First-principles data

r2SCAN+rVV10 predicts that the band of the skeletal bend at N bonded to two C and Mo (mixed with the skeletal bend at Mo bonded to three N and O; torsion of CH3 bonded to N; one mode per cell) at the reacting site before the step O-Mo(NMe2)3* → O-MoH(NMe2)2* + MeN=CH2 (earlier: Mo(NMe2)4 binds at O-H and loses NMe2 as HNMe2) on OH-terminated α-cristobalite SiO$_{2}$(101) with 4.9 single Si-OH groups per nm² (1.6 nm² surface cell) (remark: such values missed their lab check in r2SCAN+rVV10; less sure, as it couples to atoms that were held) has a harmonic wavenumber of 304 cm-1 and a harmonic wavenumber with D in place of H of 264 cm-1.